Computed values

[transition-state theory on optB88-vdW//r2SCAN+rVV10] hydroxylated monoclinic HfO2(-111), with 2.3 terminal OH and 2.3 bridging OH per nm², MoO2Cl2 adsorbed on a full inhibitor layer of butanethiol (bound by BuSH + OH* → C4H9S* + H2O; 3.8 per nm²), 1.31 nm² cell (remark: not checked against measurements; with estimated vibrations): Arrhenius activation energy of molecular desorption (400 °C) = 0.96 eV, log10 of the rate constant of molecular desorption in s⁻¹ (250 °C) = 7.8, log10 of the rate constant of molecular desorption in s⁻¹ (400 °C) = 9.9, log10 of the rate constant of molecular desorption in s⁻¹ (550 °C) = 11.2
[transition-state theory on optB88-vdW//r2SCAN+rVV10] Ru(0001), with a full layer of H in fcc hollows, tricarbonyl(2,3-dimethylbutadiene)ruthenium adsorbed, 1.01 nm² cell (remark: not checked against measurements; another reaction may be faster): Arrhenius activation energy of molecular desorption (250 °C) = 0.63 eV, log10 of the rate constant of molecular desorption in s⁻¹ (150 °C) = 9.8, log10 of the rate constant of molecular desorption in s⁻¹ (250 °C) = 11.3, log10 of the rate constant of molecular desorption in s⁻¹ (350 °C) = 12.3, log10 of the rate constant of molecular desorption in s⁻¹ (450 °C) = 12.9